{"formula": "Fe₃Rh₅", "sg": "P4/mmm", "xc": "DFT-LDA", "remark": "doubtful: it includes the strain energy of another functional's geometry", "formation energy per atom [eV atom⁻¹]": 0.01}
{"formula": "Al₃Cu₄", "sg": "I4/mmm", "case": "uniaxial strain ∥ [001]: +1%, transverse dimensions constant", "xc": "r2SCAN meta-GGA", "density of states within about 0.2 eV of the Fermi energy [states/eV per atom]": 0.187, "energy relative to the unstrained structure [meV atom⁻¹]": 0.624, "uniaxial tensile stress (negative in compression) [GPa]": 1.861}
{"formula": "COS", "sg": "R3m", "xc": "RPA@r2SCAN", "formation energy per atom [eV atom⁻¹]": -0.60}
{"formula": "NaBiTi2O6", "sg": "R3", "case": "+2.4% biaxial strain in the (0001) plane", "xc": "PBEsol+U", "volume per atom [Å3/atom]": 12.2}
{"formula": "Hg₃SnS₄", "sg": "Pm3̄m", "xc": "r2SCAN meta-GGA", "formation energy per atom [eV atom⁻¹]": -0.23}
{"formula": "Sr₂ScTaO₆", "sg": "P4/mmm", "case": "with the lattice vectors of Ba₂ScTaO₆", "xc": "DFT (PBEsol)", "remark": "doubtful", "conduction-band effective mass [m₀]": 0.44}
{"formula": "CoNi₅Cu₄", "sg": "P4/mmm", "xc": "DFT (PBEsol)", "magnetization M [μB/atom]": 0.30}
{"formula": "MnBPb", "sg": "P2₁/m", "case": "spin spiral, turn angle 90°", "xc": "AM05", "magnetization M [μB/atom]": 0.00}